Calculated properties

[r²SCAN] Bi2ScAlO6 in P4/mmm: crystallographic density D_x = 8.233 g/cm3, nearest-neighbor distance averaged over all atoms = 2.059 Å, lattice parameter a = 5.474 Å, c-axis lattice parameter = 3.944 Å, average distance from the Sc site to its 6 nearest neighbors = 2.011 Å
[PBE+D3(BJ)] Se (elemental selenium) in Pm-3m, relaxed from R-3m: crystallographic density D_x = 6.029 g/cm3, nearest-neighbor distance averaged over all atoms = 2.791 Å, lattice parameter a = 2.791 Å, shortest Se–X distance (X any atom) = 2.791 Å [measured: Se (phase not stated): density 4.79 g/cm³ (given as specific gravity)]
[PBEsol] Pb2ZrSnO6 in Fm-3m: crystallographic density D_x = 8.634 g/cm3, nearest-neighbor distance averaged over all atoms = 2.217 Å, lattice parameter a = 8.214 Å, average distance from the Pb site to its 12 nearest neighbors = 2.904 Å
[PBE] La2MgMoO6 in R-3: crystallographic density D_x = 6.418 g/cm3, nearest-neighbor distance averaged over all atoms = 2.109 Å, lattice parameter a = 5.713 Å, c-axis lattice parameter = 13.57 Å, average distance from the Mg site to its 6 nearest neighbors = 2.072 Å
[LDA] CdCuO2 in P3m1: crystallographic density D_x = 6.690 g/cm3, nearest-neighbor distance averaged over all atoms = 1.976 Å, lattice parameter a = 3.265 Å, c-axis lattice parameter = 5.591 Å, average distance from the Cu site to its 4 nearest neighbors = 1.944 Å
[PBE] CdMg2Se3 in P-3m1: crystallographic density D_x = 5.038 g/cm3, nearest-neighbor distance averaged over all atoms = 2.780 Å, lattice parameter a = 3.953 Å, c-axis lattice parameter = 9.690 Å, average distance from the Cd site to its 6 nearest neighbors = 2.852 Å
[PBE] OsCu3 in P4/mmm: crystallographic density D_x = 12.49 g/cm3, nearest-neighbor distance averaged over all atoms = 2.582 Å, lattice parameter a = 2.588 Å, c-axis lattice parameter = 7.559 Å, average distance from the Os site to its 12 nearest neighbors = 2.650 Å
[LDA] AgCuO in Cmme: crystallographic density D_x = 7.396 g/cm3, nearest-neighbor distance averaged over all atoms = 1.885 Å, lattice parameter a = 5.847 Å, length of lattice vector b = 7.489 Å, c-axis lattice parameter = 3.844 Å, average distance from the Ag site to its 2 nearest neighbors = 2.071 Å
[PBE] Sc2Al5BN8 in P3m1: crystallographic density D_x = 3.265 g/cm3, nearest-neighbor distance averaged over all atoms = 1.866 Å, lattice parameter a = 3.168 Å, c-axis lattice parameter = 20.34 Å, average distance from the Sc site to its 4 nearest neighbors = 2.047 Å
[PBE] Al3B5Ge in Amm2: crystallographic density D_x = 3.641 g/cm3, nearest-neighbor distance averaged over all atoms = 1.976 Å, lattice parameter a = 3.572 Å, length of lattice vector b = 3.116 Å, c-axis lattice parameter = 17.02 Å, average distance from the Ge site to its 3 nearest neighbors = 2.042 Å
[PBEsol] VMoN2 in P-6m2: crystallographic density D_x = 7.941 g/cm3, nearest-neighbor distance averaged over all atoms = 2.090 Å, lattice parameter a = 2.790 Å, c-axis lattice parameter = 5.424 Å, average distance from the V site to its 6 nearest neighbors = 2.073 Å
[PBEsol] In2AlNSb2 in I-4m2: crystallographic density D_x = 5.597 g/cm3, nearest-neighbor distance averaged over all atoms = 2.450 Å, lattice parameter a = 4.120 Å, c-axis lattice parameter = 17.97 Å, average distance from the N site to its 4 nearest neighbors = 2.284 Å
[LDA] monteponite (cadmium monoxide): crystallographic density D_x = 8.490 g/cm3, nearest-neighbor distance averaged over all atoms = 2.324 Å, lattice parameter a = 4.649 Å, average distance from the Cd site to its 6 nearest neighbors = 2.324 Å [measured: density 8.15 g/cm³ (293 K, crystalline), a = 4.695 Å (NaCl type, slightly oxygen-deficient, about CdO0.995)]
[PBE] CsRbCl8 in Pc: crystallographic density D_x = 2.445 g/cm3, nearest-neighbor distance averaged over all atoms = 2.487 Å, lattice parameter a = 9.405 Å, length of lattice vector b = 7.581 Å, c-axis lattice parameter = 10.32 Å, β angle of the conventional unit cell = 112.1 °
[PBE] CoPtAl6 in P-6m2: crystallographic density D_x = 5.705 g/cm3, nearest-neighbor distance averaged over all atoms = 2.466 Å, lattice parameter a = 4.264 Å, c-axis lattice parameter = 7.688 Å, average distance from the Pt site to its 11 nearest neighbors = 2.690 Å
[PBEsol] ZrWTe8 in P422: crystallographic density D_x = 7.454 g/cm3, nearest-neighbor distance averaged over all atoms = 2.840 Å, lattice parameter a = 6.481 Å, c-axis lattice parameter = 6.873 Å, average distance from the Zr site to its 8 nearest neighbors = 2.944 Å
[PBEsol] NbN in Fm-3m: crystallographic density D_x = 8.502 g/cm3, nearest-neighbor distance averaged over all atoms = 2.186 Å, lattice parameter a = 4.371 Å, average distance from the Nb site to its 6 nearest neighbors = 2.186 Å [measured: density 8.4 g/cm³ (fcc, 298 K), a = 4.42 Å (rock salt)]
[LDA] Ru2NiSi6 in Immm: crystallographic density D_x = 5.736 g/cm3, nearest-neighbor distance averaged over all atoms = 2.318 Å, lattice parameter a = 3.806 Å, length of lattice vector b = 5.940 Å, c-axis lattice parameter = 11.00 Å, average distance from the Ru site to its 8 nearest neighbors = 2.446 Å
[PBE] Ti3MoN2 in C2221: crystallographic density D_x = 5.906 g/cm3, nearest-neighbor distance averaged over all atoms = 2.032 Å, lattice parameter a = 5.861 Å, length of lattice vector b = 8.635 Å, c-axis lattice parameter = 5.946 Å
[PBE] HfMoN2 in P-6m2: crystallographic density D_x = 11.38 g/cm3, nearest-neighbor distance averaged over all atoms = 2.211 Å, lattice parameter a = 2.958 Å, c-axis lattice parameter = 5.823 Å, average distance from the Mo site to its 6 nearest neighbors = 2.176 Å
[PBE] SrTl in Pm-3m: crystallographic density D_x = 6.929 g/cm3, nearest-neighbor distance averaged over all atoms = 3.569 Å, lattice parameter a = 4.121 Å, average distance from the Tl site to its 8 nearest neighbors = 3.569 Å [measured: a = 4.032 Å (CsCl type (B2), X-ray diffraction)]
[PBE] AuNiSn2 in P3m1: crystallographic density D_x = 10.06 g/cm3, nearest-neighbor distance averaged over all atoms = 2.649 Å, lattice parameter a = 4.164 Å, c-axis lattice parameter = 16.26 Å, average distance from the Ni site to its 8 nearest neighbors = 2.654 Å
[PBE+D3(BJ)] TiWS3Se in P3m1: crystallographic density D_x = 6.120 g/cm3, nearest-neighbor distance averaged over all atoms = 2.435 Å, lattice parameter a = 3.256 Å, c-axis lattice parameter = 12.02 Å, average distance from the Ti site to its 6 nearest neighbors = 2.414 Å
[PBEsol] Sn3S2Se in C2/m, C2/m atomic arrangement: crystallographic density D_x = 5.662 g/cm3, nearest-neighbor distance averaged over all atoms = 2.872 Å, lattice parameter a = 7.102 Å, length of lattice vector b = 12.32 Å, c-axis lattice parameter = 7.106 Å, β angle of the conventional unit cell = 109.6 °